Simulation summary

Compound, Space group, Method, Result
RbCdPdBr6, C2, r²SCAN+rVV10, VB1–VB2 splitting in the spin channel of the VBM 0.70 eV
ScIn(BO3)2, R-3, r²SCAN shifted to the HSE06 gap, refractive index perpendicular to the c axis at 589 nm 1.87; refractive index n in the crystallographic c direction at λ = 589 nm 1.79
Y6Ge2AsS3, C2/m, DFT-r2SCAN, "bare plasma frequency ωpl 3.22 eV; vF,rms 7.33 ×10⁵ m/s; bulk resistivity × electron mean free path 35.7 ×10⁻¹⁶ Ω m²; minimum plasma frequency 2.77 eV; maximum plasma energy ħω_p 3.52 eV; electrical resistivity times electron mean free path (ρ·λ) for transport along the best axis 30.9 ×10⁻¹⁶ Ω m²"
Ba2Au17 intermetallic, R-3m, DFT-r2SCAN, imaginary part of the interband dielectric function at 0.5 eV 148; imaginary part of the interband dielectric function at 0.75 eV 80; imaginary part of the interband dielectric function at 1 eV 43; imaginary part of the interband dielectric function at 1.25 eV 26; imaginary part of the interband dielectric function at 1.5 eV 18; imaginary part of the interband dielectric function at 2 eV 11
NiRh5Zn4 intermetallic, P4/mmm, r²SCAN + SOC, magnetocrystalline anisotropy energy per unit volume -0.36 MJ/m³; anisotropy energy E_ani -0.098 meV per magnetic atom; spin contribution to the magnetization 0.22 T
ScPdCu intermetallic, Cmcm, DFT-r2SCAN, stiffness coefficient c11 184 GPa; stiffness coefficient c12 95.6 GPa; stiffness coefficient c13 118 GPa; stiffness coefficient c22 157 GPa; stiffness coefficient c23 96.3 GPa; stiffness coefficient c33 158 GPa
Ir2ZrAl, P4/mmm, DFT-r2SCAN, average Bader volume per Ir atom 22.6 Å3; average Bader volume per Zr atom 12.3 Å3; average Bader volume per Al atom 4.5 Å3
Y6PdAl2 intermetallic, P42/mnm, DFT-r2SCAN, average imaginary part of the interband relative permittivity (800–2500 nm) 39
thallium gadolinium copper fluoride (TlGdCu2F8), I422, r²SCAN+U, nearest-neighbour bond length d(Cu–F) 1.89 Å; nearest-neighbour bond length d(Gd–F) 2.32 Å; nearest-neighbour bond length d(Tl–F) 2.76 Å
ZnSb4(NH3)6S7, P-1, r²SCAN+rVV10, rate of change of the band gap with pressure -46.1 meV/GPa; theoretical volumetric deformation potential of the energy gap 0.90 eV; theoretical hydrostatic deformation potential of the lowest direct gap (dE/d ln V) 1.16 eV; inverse volume compressibility 19.4 GPa
RaCuCmO2(BO3), P4bm, r²SCAN shifted to the HSE06 gap, energy at which direct absorption first reaches 1 per micrometre 3.43 eV; theoretical onset energy in excess of the band gap Eg 0.74 eV; energy at which direct absorption first reaches 10 per micrometre 3.52 eV; direct contribution to the absorption coefficient at 589 nm 0.00 per μm; photovoltaic efficiency limit of a 0.5 μm film from direct optical transitions 1.5 %
Ba2MgIrO6, Fm-3m, GW (G0W0 from r²SCAN), theoretical direct band gap 1.54 eV; quasiparticle weight at the valence band maximum 0.69; quasiparticle residue at the bottom of the conduction band 0.71